V₃PuCs₂F₁₂ [C2/m, No. 12] was studied in r²SCAN+U, where its magnetic moment equals 0.7 μB/atom.

Within r²SCAN+rVV10, AmAgKTe₃ [Cmcm, No. 63] is found to have a magnetic moment of 0.0 μB/atom.